Computed values

| compound | symmetry | system | method | remark | result |
|---|---|---|---|---|---|
| VNO5 | P4/n | - | PBE+U | - | formation energy -1.13 eV per atom |
| AlGaIn2P4 | R3m, No. 160 | - | DFT-LDA | doubtful: it includes the strain energy of another functional's geometry | formation energy -0.31 eV per atom |
| InAlSc2N4 | Fmmm, No. 69 | - | PET-OMat-S (machine-learned potential) | - | transverse acoustic velocity vT in polycrystalline form 4.783 km/s; elastic Debye temperature θD 705.7 K |
| SnZrS2Se2 | C2, No. 5 | +3% [010] uniaxial strain | DFT (PBE) | - | distance from selenium to the furthest atom in its first coordination sphere 2.568 Å; ⟨ε⊥⟩ -1.740 % |